Simulation summary

Compound	System	Functional	Remark	Result
MoO2Cl2 adsorbed on GaN(0001), with three F for every four top Ga atoms	coverage 0.95 per nm², intact	r2SCAN+rVV10	the slab has an unscreened polarization field; a bond of the surface opens	net Bader charge on the adsorbate 0.09 e; vacuum level shift on adsorption -0.88 eV
fluorinated bixbyite-type In2O3(111) with 3.4 F atoms/nm² in bridge sites	F atom (in F5Mo; bonded to Mo, and to In of the surface; F-Mo 2.08 Å, F-surface In 2.12 Å) of reacted MoF6 (split into F5MoO (with O from the slab, on In) and F (on In)), coverage 0.56 per nm²	PBEsol ΔSCF on r2SCAN+rVV10 geometries	its lab check passed, but had no case like this; other products may be lower	core-level F 1s binding energy (from the vacuum level of the adsorbate-free surface, calibrated to one measured line) 690.29 eV
pristine (0001) facet of β-phase Si3N4	O atom (in C12H9Co2O6; bonded to C, and to Si of the surface; O-C 1.32 Å, O-surface Si 1.69 Å; one of 2 alike) of reacted dicobalt hexacarbonyl tert-butylacetylene (split into C12H9Co2O6 (on N and Si) and H (on N)), coverage 0.67 per nm²	HSE06 ΔSCF on r2SCAN+rVV10 geometries	its lab check passed, but had no case like this; the surface is metastable, as it has a lower form; other products may be lower	core-level O 1s binding energy (from the vacuum level of the adsorbate-free surface, calibrated to one measured line) 537.77 eV
reaction Al(CH3CH(CH2)CH3)3* → Al(CH3CH(CH2)CH3)2* + CH3CH(CH2)CH3* on Al/Sc-terminated Al3Sc(111) precovered with 6.9 Br per nm²	2.03 nm² cell	harmonic transition-state theory on r2SCAN+rVV10//rev-vdW-DF2	the same calculation in rev-vdW-DF2 missed its lab check on clean surfaces' barriers; may be too fast, as any rise to the separated fragments isn't counted	log10 of the forward rate constant in s⁻¹ (200 °C) -2.3; log10 of the forward rate constant in s⁻¹ (300 °C) 0.1; log10 of the forward rate constant in s⁻¹ (400 °C) 1.8; log10 of the reaction probability per collision from the gas (300 °C, if the layer doesn't block it) -11.4
reaction Zr(N(CH3)2)3(Cp)* → Zr(CH3NCH2)(N(CH3)2)2(Cp)* + H* on Si-terminated ZrSi2(021) (axes c < a < b)	-	rev-vdW-DF2	this method puts whole depositions too far uphill	reaction energy (each species adsorbed separately) -1.14 eV
Cu monomer on monolayer WS2	-	DFT-PBEsol	the same calculation in r2SCAN+rVV10 missed its lab check on metal adatoms	adsorption energy from the free atom (negative if bound) -1.517 eV
a-InGaZnO (In:Ga:Zn = 1:4:1)	Ga atom (neighbours O at 1.82, 1.86, 1.89 and 1.94 Å; nearest metal In at 3.01 Å; 1.73 Å from the defect) at an O vacancy (charge +2; the missing O was bonded to 3 Ga; nearest metals Ga at 1.7 Å, Ga at 2.3 Å, Ga at 2.3 Å, Ga at 3.4 Å and Ga at 3.6 Å)	HSE06 on r2SCAN geometries	such values missed their lab check; a learned potential made the glass	quadrupole coupling C_Q of ⁷¹Ga 25.2 MHz; field-gradient asymmetry η 0.69
monoclinic HfO2	substitutional Si on the Hf site next to substitutional W on the Hf site, net spin 0 μB at charge +2 and 1 μB at charge +1	DFT-HSE06	such values missed their lab check	relaxation energy (charge +2, from the geometry of charge +1) 0.91 eV; Huang Rhys factor (charge +2, from the geometry of charge +1) 17; effective phonon energy (charge +2, along the +2/+1 configuration coordinate) 47 meV; relaxation energy (charge +1, from the geometry of charge +2) 0.93 eV; Huang Rhys factor (charge +1, from the geometry of charge +2) 17; effective phonon energy (charge +1, along the +2/+1 configuration coordinate) 47 meV